Calculated properties

compound, space group, system, theory, calculated minimum vertical band gap [eV]
cubic beryllium cadmium telluride Be3CdTe4, P-43m, fixed Be3ZnTe4 cell, SCAN0, 3.331
2H delafossite YCuO2, -, (10-10) plane strained biaxially by -0.8%, hybrid DFT (HSE06), 4.072
Bi2TlO4F, C2/m, -, TASK, 2.463
tetragonal MgTl2SiSe4, I-42m, -, hybrid DFT (HSE06), 1.278